Within r2SCAN on HSE06 geometries, Re on Si's site in alpha-quartz SiO2 (space group P3221) (charge -1, spin 2, about C2 symmetry, nucleus: O with 1 Si at 1.58 Å and 1 Re at 1.97 Å, 1.97 Å from the atom with the most spin, mean of 2 alike) (remark: the ground state is unsure) is found to have a ¹⁷O quadrupole coupling constant of -3.62 MHz and a net unpaired spin inside the atomic Voronoi polyhedron of 0.187 electrons.